{"compound": "Ni7Sb2", "space_group": "C2/m, No. 12", "method": "DFT-r2SCAN", "calculated density [g cm⁻³]": 9.81, "E_hull (compound itself excluded from the hull) [meV atom⁻¹]": 44, "cohesive energy [eV atom⁻¹]": 4.25, "total density of states (TDOS) at EF [per eV per atom]": 0.68}
{"compound": "TiMo2Si6", "space_group": "C222, No. 21", "system": "(001) face", "method": "DFT-r2SCAN", "remark": "on the MoSi2 side of (001), with the saddle 0.37 eV below the gas", "r2SCAN activation energy for H2 dissociation from the gas phase [eV]": 0.00}
{"compound": "GaSb at +1.3% strain", "method": "HSE with spin-orbit coupling, exact exchange interpolated by composition", "energy offset of the lowest satellite valley (X or L) [eV]": 0.245}
{"compound": "Au/Ag(111)", "method": "PBE", "lowest energy of exchange with the subsurface layer [eV]": -0.04, "signed deviation of OH from the scaling relation [eV]": 0.10, "ORR overpotential η_ORR [V]": 0.734, "dissolution potential U_diss [V]": 1.55}
{"compound": "Pb3(AsO4)Br3", "space_group": "R3m, No. 160", "system": "(10-10) face", "method": "HSE06, with the vacuum from r²SCAN+rVV10", "E_vac − E_VBM (HSE06) [eV]": 6.74, "E_vac − E_CBM (HSE06, most stable face) [eV]": 2.22}
{"compound": "HfO2: polar orthorhombic HfO2 with 1 O and 2 Ti added, and 2 Hf removed, in charge state −2, structure 2317b7", "method": "DFT-r2SCAN", "energy relative to the starting structure [eV]": -0.40}
{"compound": "HF/TFA (140 °C, 10000 Pa)", "method": "B3LYP-D3(BJ) saddle energies with OrbMol vibrations in Eyring rates", "remark": "the pressure is the additive's, beside 1,000 Pa of HF", "branching fraction of the additive-assisted channel in nitride etching": 1, "log₁₀[ER_nitride/(nm/min)]": -0.10, "log₁₀(selectivity for nitride)": 8.09}
{"compound": "MgF2", "space_group": "Pbcn", "method": "DFT-r2SCAN", "bulk modulus B [GPa]": 102, "lab value": "bulk modulus = 69 GPa (α-PbO2 type)"}